Calculated properties

HSE06 run on TlErSe2(11-20) surface (space group R-3m), 4.1 Å thick film finished: E_vac − E_CBM = 2.9 eV
HSE06+D3 run on dehydroxylated pyrophyllite (Al2Si4O11) (space group P-1), sheet, 1 layer finished: E_vac − E_CBM = 1.8 eV
r2SCAN+rVV10 run on CaPb2Br6, neutral Pb-on-Br antisite (next to 3 Pb) in a sheet, 27-atom cell (remark: doubtful) finished: E_vac − E_CBM = 4.5 eV
r2SCAN run on InGa2As2Sb (space group I-4m2), (100) surface, 10.5 Å film finished: E_vac − E_CBM = 4.1 eV
rev-vdW-DF2 run on Cd2MgS3(010) surface (space group Immm), 10.7 Å thick film finished: E_vac − E_CBM = 4.6 eV
HSE06 run on TiMn2S4(010) surface (space group Cm), 4.8 Å thick film (remark: doubtful) finished: E_vac − E_CBM = 5.2 eV
SOGGA run on Pb4SnSeTe4 (space group R-3m), (11-20) surface, 9.0 Å film finished: E_vac − E_CBM = 3.8 eV
HSEsol run on B-Ta2O5(110) surface (space group C2/c), 9.1 Å thick film finished: E_vac − E_CBM = 3.2 eV [measured: Ta2O5 (phase not stated): electron affinity 3.2 eV]